formula	symmetry	method	remark	mixing energy relative to KS and CsS in the P6̄2m structure [meV per atom]
ordered Cs₀.₅K₀.₅S	P6̄2m	PBEsol+D3	doubtful: it includes the strain energy of another functional's geometry	16.62